Computed values

amorphous InGaZnO$_{4}$ cooled from the melt at 270 K/ps, In atom (bonded to 5 O; to 6 O without the defect; 2.97 Å from the defect) at an O vacancy (charge +2; the missing O was bonded to 2 In, 1 Ga and 1 Zn; nearest metals In at 2.3 Å, Zn at 2.5 Å, In at 3.0 Å, Ga at 3.3 Å and Ga at 3.4 Å) | LAK on r2SCAN geometries (remark: such values missed their lab check, which had only other elements; a learned potential made the glass; includes a lasting rearrangement of the glass) | ¹¹⁵In nuclear quadrupole coupling constant (C_Q): -133 MHz
non-crystalline In–Ga–Zn oxide with [In]:[Ga]:[Zn] = 2:2:1, In atom (bonded to 5 O; to 6 O without the defect; 3.06 Å from the defect) at interstitial H (charge +1; as a hydroxyl; nearest metals Ga at 2.4 Å, Ga at 2.4 Å, In at 2.9 Å, In at 3.1 Å and Ga at 3.1 Å) | r2SCAN (remark: such values missed their lab check, which had only other elements; a learned potential made the glass) | ¹¹⁵In nuclear quadrupole coupling constant (C_Q): 164 MHz | asymmetry parameter η of the electric field gradient tensor: 0.57
non-crystalline In–Ga–Zn oxide with [In]:[Ga]:[Zn] = 10:1:1, In atom (bonded to 6 O; 3.63 Å from the defect) at an O vacancy (charge 0; the missing O was bonded to 3 In; nearest metals In at 1.8 Å, In at 2.3 Å, In at 2.3 Å, In at 3.1 Å and In at 3.6 Å) | HSE06 on r2SCAN geometries (remark: such values missed their lab check, which had only other elements; a learned potential made the glass; it may ionize in a larger cell) | ¹¹⁵In nuclear quadrupole coupling constant (C_Q): -239 MHz
amorphous In-Zn oxide (In:Zn = 1:1), In atom (bonded to 6 O; 3.93 Å from the defect) at interstitial H (charge -1; as H on metal; nearest metals Zn at 1.7 Å, In at 1.8 Å, Zn at 2.5 Å, In at 2.8 Å and Zn at 3.3 Å) | r2SCAN (remark: such values missed their lab check, which had only other elements; a learned potential made the glass; usually not the lowest form at this charge) | ¹¹⁵In nuclear quadrupole coupling constant (C_Q): 174 MHz | asymmetry parameter η of the electric field gradient tensor: 0.54
amorphous In$_{2}$O$_{3}$ (a-In$_{2}$O$_{3}$), In atom (bonded to 6 O at 2.11 to 2.32 Å), sample 2, generated by quenching, no defect introduced | r2SCAN (remark: such values missed their lab check, which had only other elements; a learned potential made the glass) | ¹¹⁵In nuclear quadrupole coupling constant (C_Q): 246 MHz | asymmetry parameter η of the electric field gradient tensor: 0.31
non-crystalline In–Ga–Zn oxide with [In]:[Ga]:[Zn] = 5:1:3, In atom (bonded to 5 O and 1 H; to 6 O without the defect; 2.16 Å from the defect) at an O vacancy holding two H (charge +2; as one H on metal and a hydroxyl; the missing O was bonded to 3 In and 1 Zn; nearest metals In at 2.0 Å, In at 2.5 Å, In at 2.6 Å, Zn at 2.6 Å and In at 3.6 Å) | r2SCAN (remark: such values missed their lab check, which had only other elements; a learned potential made the glass) | ¹¹⁵In nuclear quadrupole coupling constant (C_Q): 185 MHz | asymmetry parameter η of the electric field gradient tensor: 0.69
non-crystalline In–Ga–Zn oxide with [In]:[Ga]:[Zn] = 2:1:1, In atom (bonded to 7 O; 3.66 Å from the defect) at an O vacancy holding one H (charge +1; as H on metal; the missing O was bonded to 3 In and 1 Zn; nearest metals In at 1.9 Å, In at 2.2 Å, In at 2.3 Å, Ga at 3.5 Å and Zn at 3.5 Å) | LAK on r2SCAN geometries (remark: such values missed their lab check, which had only other elements; a learned potential made the glass; includes a lasting rearrangement of the glass) | ¹¹⁵In nuclear quadrupole coupling constant (C_Q): -102 MHz